Simulation summary

free-standing ZrO2 slab (parent phase: monoclinic P21/c, orientation: (-111), cation layers: 6), bare, doped with 1 Ta for Zr and 1 N for O per 44 Å² cell, dopants in the middle layers by one-shot HSE06 on r2SCAN+rVV10 orbitals and geometries (remark: not checked against measurements; the k-mesh can miss a band edge) → ionisation energy (face with the higher vacuum level) 7.45 eV, ionisation energy (face with the lower vacuum level) 7.33 eV, electron affinity (face with the higher vacuum level) 2.67 eV, electron affinity (face with the lower vacuum level) 2.54 eV, computed band gap (counting any surface states) 4.79 eV